An O atom (bonded to 2 Ga and 1 Zn; 3.15 Å from the defect) at interstitial H (charge +1; as a hydroxyl; nearest metals Ga at 2.4 Å, In at 2.7 Å, Ga at 3.3 Å, Zn at 3.5 Å and Ga at 3.7 Å) in InGaZnO4 (amorphous, low density, 4.75 g/cm³) was studied in HSE06 on r2SCAN geometries (remark: such values missed their lab check; a learned potential made the glass), where its NQCC C_Q for ¹⁷O equals 5.05 MHz.